[GW (G₀W₀@HSE06)] In3AlO6 (space group P-6m2), under uniaxial strain of +1.6% in the [11-20] direction, other dimensions fixed: theoretical bandgap = 3.20 eV
[DFT-r2SCAN] Ta2Pd (space group P4/nmm) (remark: without LO-TO splitting): ω_max(Γ) = 191 1/cm